Calculated properties

Within rev-vdW-DF2, pyridine adsorbed on bare Cu(111) (coverage 1.14 per nm², intact) is found to have a d_min(N_ads-Cu_surf) of 2.08 Å.